Computed values

[scalar-relativistic r2SCAN] Ag–La pair (neutral atoms, isolated), lowest state found, referenced to the free atoms (remark: not checked against measurements; r2SCAN's free La atom has a configuration that isn't the lowest in CCSD(T)): interatomic potential at 1.1 Å = 169.2 eV, interatomic potential at 1.2 Å = 106.9 eV, interatomic potential at 1.3 Å = 68.52 eV, interatomic potential at 1.4 Å = 44.30 eV, interatomic potential at 1.5 Å = 28.69 eV, interatomic potential at 1.6 Å = 18.48 eV
[HSE06 on r2SCAN geometries] amorphous In-Ga-Zn-O (In:Ga:Zn = 2:2:1), Ga atom (bonded to 4 O at 1.84 to 1.95 Å), melt-quench model no. 7, without defects (remark: such values missed their lab check; a learned potential made the glass): C_Q (e²qQ/h) of ⁷¹Ga = 18.6 MHz
[ωB97M-V/SMD//B3LYP-D4] third intermediate in the aqueous cleavage of the Si-O bond of SiF3-OSi(OH)3 (a cluster model of SiO2) by OH⁻ with N(CH3)4⁺, 3 further explicit waters, etchant at 1 mol/L, its parts already together, associative path; at this point: adduct: Si–O(leaving group) Wiberg bond index = 0.31, IAO charge on the central Si atom = 1.94 e, leaving O atom charge (IAO) = -0.85 e
[transition-state theory on r2SCAN+rVV10] a-Al2O3 with a surface OH coverage of 7.2 per nm², H2 adsorbed on a full inhibitor layer of (dimethylamino)trimethylsilane (bound by SiMe3(NMe2) + H* → SiC3H9* + C2H7N; 2.7 per nm²), 1.11 nm² slab cell, gas phase at 10 Pa (remark: this method missed its lab check on layers' densities and losses; one patch of a glass that a learned potential made; the slab has a lower form): log10 of the equilibrium fractional coverage by the intact molecule at 250 °C, ignoring reactions = -7.2
[r2SCAN+rVV10//rev-vdW-DF2] *SiF3 → *SiF2 + *F over Mo(321) (remark: not checked against measurements): reaction energy for separately adsorbed reactants and products = -0.70 eV
[rev-vdW-DF2] the reaction Rh(EtCp)(cod)* → Rh(cyclo[C(CHCH3)CHCHCHCH])(cod)* + H* on Rh(111) precovered with 1.3 (EtCp) per nm², 1.57 nm² cell, cod: 1,5-cyclooctadiene (remark: this method missed its lab check on clean surfaces' barriers; any barrier to entering the layer is left out): saddle-point energy with respect to the gaseous reactant = -0.87 eV
[HSE06 hybrid DFT] O-site vacancy in amorphous quaternary In–Ga–Zn–O, In:Ga:Zn = 1:1:2, 162-atom model no. 6 (remark: a learned potential made the glass; not checked against measurements): long-range migration enthalpy Em from the ground-state site, q = +2 = 1.17 eV
[rev-vdW-DF2 on r2SCAN+rVV10 geometries] a-TiSi2O6, reaction Ti-O + H2O → Ti-OH + H-O of one molecule with one Ti-O bond, reaction at Ti in 5-fold O coordination, cleaving a representative 1.8 Å bond to O that links 1 Si and 1 Ti at an angle of 123° (remark: the same calculation in r2SCAN+rVV10 missed its lab check on reaction energies; a learned potential made the glass; other bonds change too; the search is unsure in glasses with a metal; the attacked bond doesn't fully break): product-state energy with the free molecule plus empty glass as the zero of energy (negative = more stable) = 0.02 eV
[LAK on r2SCAN geometries] amorphous InGaZnO4, O atom (bonded to 2 In and 1 Ga; 3.83 Å from the defect) at interstitial H (charge -1; as H on metal; nearest metals Zn at 1.7 Å, Ga at 1.7 Å, Ga at 3.1 Å, In at 3.4 Å and In at 3.4 Å) (remark: such values missed their lab check; a learned potential made the glass; usually not the lowest form at this charge; includes a lasting rearrangement of the glass): ¹⁷O C_Q = 4.75 MHz
[ωB97X-D3(BJ)] post-abstraction complex for WCl5 + CH3 → WCl4 + CH3Cl (gas phase), triplet state: d(W–Cl) for the bond broken by the reaction = 2.62 Å, MBO(W–Cl) for the bond broken during the reaction = 0.37, distance between the C and Cl atoms that become bonded in the reaction = 1.78 Å, C-Cl Mayer bond order (bond formed by the reaction) = 0.92
[r2SCAN+rVV10] organosilica glass (SiCOH) with Si:CH3 = 3:1 (model composition Si30C10O55H30), reaction Si-CH3 + HF → Si-F + CH4 of one molecule with one Si-CH3 bond, product configuration for scission of one 1.84 Å bond selected as typical, originally with 3 O and 1 C on the attacked Si and 3 H and 1 Si on the outgoing C, whose other bonds lay at 111°, 111° and 111° to it (remark: the glass is a bond-switching model): Bader effective charge of the Si being attacked = 3.28 e, net Bader charge on the reacting molecule's F = -0.85 e
[ωB97M-V//ωB97X-D3(BJ)] gaseous ReH2⁺, quintet, cation of: rhenium dihydride: ΔE_elec (septet minus quintet) = 0.40 eV